Simulation summary

Calculations on an isolated sheet of NbW3Te4Se4 with GGA-PBEsol yield a formation energy per atom of -0.39 eV/atom.
With GGA-PBE, we obtain for GaAl2AsSb2 [P3m1] a formation energy per atom of -0.24 eV/atom.
With DFT-LDA, we obtain for SnGeS2 [Pmc21] (remark: doubtful: it includes the strain energy of another functional's geometry) a formation energy per atom of -0.45 eV/atom.
Calculations on a sheet of Zr2Te3Se with GGA-PBEsol yield a formation energy per atom of -0.95 eV/atom.
Calculations on Ti4HgPbC2 [No. 187] with GGA-PBEsol yield a formation energy per atom of -0.68 eV/atom.
With MACE-MPA-0 (machine-learned potential), we obtain for Pt4Ag4Mg3Pb [No. 25] a formation energy per atom of -0.24 eV/atom.
With GGA-PBE, we obtain for ordered AlIn0.5Ga0.5O3 [No. 146] (remark: doubtful: it includes the strain energy of another functional's geometry) a formation energy per atom of -2.28 eV/atom.
With GGA-PBEsol, we obtain for ordered AgAl0.25Ga0.75O2 [No. 166] a formation energy per atom of -1.51 eV/atom.
With SevenNet-0 (machine-learned potential), we obtain for KLaTi2O6 [No. 121] a formation energy per atom of -3.05 eV/atom.
In the lab, InSb (F-43m) shows a formation enthalpy of -30.5 kJ/mol, or -0.158 eV/atom (cubic, 298 K). With GGA-PBE, we obtain for InSb-I (remark: doubtful: it includes the strain energy of another functional's geometry) a formation energy per atom of -0.10 eV/atom.
With PET-MAD-S 1.6 (machine-learned potential), we obtain for NbMoN2 [No. 156] a formation energy per atom of -0.88 eV/atom.
Calculations on Ga3Te2Se [C2/m] with r2SCAN+D3(BJ) yield a formation energy per atom of -0.48 eV/atom.